[r2SCAN+rVV10 shifted to the HSE06 gap] Cl2Cu2FrI (P2_1/m): long-wavelength limit of the optical refractive index n_∞ = 1.94, ε_∞ = 3.77, index of refraction at 589 nm = 1.99, long-wavelength refractive-index anisotropy = 0.051, refractive-index anisotropy at 589 nm = 0.063, Abbe number = 25
[r2SCAN + spin-orbit coupling] rubidium thallium cadmium fluoride (Rb3Tl3CdF8) (R-3m): r2SCAN+SOC band gap = 4.02 eV
[DFT-r2SCAN] intermetallic CaLaRh2Ga4 (Amm2): magnitude of the La quadrupole coupling constant = 30.3 MHz, highest nuclear quadrupole resonance frequency of lanthanum = 6.38 MHz
[DFT-HSE06] yttrium indium telluride (YIn3Te4) (R-3m): calculated band gap = 0.00 eV
[DFT-r2SCAN] intermetallic PtAgAu2Sn6 (P2_1/c): DOS at the Fermi level = 0.36 per eV per atom
[DFT-r2SCAN] intermetallic ScMg2Pd9 (P4/mmm): unscreened plasma frequency = 4.68 eV, √⟨v_F²⟩ = 3.60 ×10⁵ m/s, resistivity–mean free path product (ρλ) = 9.95 ×10⁻¹⁶ Ω m², ω_p,min = 4.42 eV, Drude plasma energy (maximum over directions) = 4.81 eV, ρλ product along the best axis = 9.74 ×10⁻¹⁶ Ω m²
[DFT-r2SCAN] B6C3Nb7 (Cmmm): 450 nm reflectance = 59 %, 550 nm reflectance = 62 %, 633 nm reflectance = 57 %, 650 nm reflectance = 57 %
[DFT-r2SCAN] intermetallic MgTiRhZn (P4mm): avg. Bader charge (Mg) = 1.56 e, avg. Bader charge (Ti) = 1.37 e, avg. Bader charge (Rh) = -1.83 e, avg. Bader charge (Zn) = -1.10 e